When Li4IrO5 (P-1) is calculated with r2SCAN meta-GGA, the conduction-band effective mass at 5° to the b direction is 8.5 m₀, the electron effective mass me* at 10° from the (001) normal is 14 m₀ and the electron effective mass at 11° from the a axis is 33 m₀.

When the tin vanadium fluoride SnVF₄ (Cmmm) is calculated with r2SCAN+U, the me* along c is 0.38 m₀, the electron effective mass along b is 0.74 m₀ and the electron effective mass along [100] is 7.5 m₀.